[r²SCANh] Hf3N4O6Ti3 (Cm), neutral Ti(Hf) (site 2 of 3), 48 atoms per supercell: calculated widest DOS gap near the Fermi level EF = 3.023 eV, calculated E_gap (HOMO-LUMO) = 3.023 eV
[GGA-PBE] Mg2N4SiSn (I-4), C(N), 1 in every 20 substituted: calculated widest DOS gap near the Fermi level EF = 1.020 eV, calculated E_gap (HOMO-LUMO) = 0.544 eV
[LDA] Bi3S6Sb, Sn(Bi) (site 2 of 3) in a sheet, 1 in every 6 substituted (remark: doubtful: the moment doesn't fit the electron count, so bands are partly filled on this k-mesh): calculated widest DOS gap near the Fermi level EF = 0.424 eV, calculated E_gap (HOMO-LUMO) = 0.000 eV
[GGA-PBE] MnO3Zr (R3c), Bi(Mn), 1 in every 8 substituted (remark: doubtful: the moment doesn't fit the electron count, so bands are partly filled on this k-mesh): calculated widest DOS gap near the Fermi level EF = 1.672 eV, calculated E_gap (HOMO-LUMO) = 0.000 eV
[r²SCAN] Mo2SSe3 (Imm2): calculated widest DOS gap near the Fermi level EF = 0.844 eV, calculated E_gap (HOMO-LUMO) = 0.844 eV
[PBE0@PBE] Cd3SeTe2 (P3m1): calculated widest DOS gap near the Fermi level EF = 1.604 eV, calculated E_gap (HOMO-LUMO) = 1.604 eV
[HSEsol] HfO4Zr (P2_1), Sc(Zr), 1 in every 4 substituted: calculated widest DOS gap near the Fermi level EF = 4.447 eV, calculated E_gap (HOMO-LUMO) = 0.000 eV, total magnetic moment per cell = 0.996 μB, largest local spin magnetic moment μ_spin = 0.192 μB
[HSE06+D3(BJ)-ATM] MgZnO2 (P3m1), neutral Zn vacancy (site 1 of 3), 48-atom cell: calculated widest DOS gap near the Fermi level EF = 3.723 eV, calculated E_gap (HOMO-LUMO) = 0.000 eV, total magnetic moment per cell = 2 μB, largest local spin magnetic moment μ_spin = 0.223 μB; vs measured: Mg0.5Zn0.5O (alloy): band gap = 4.5 eV (film)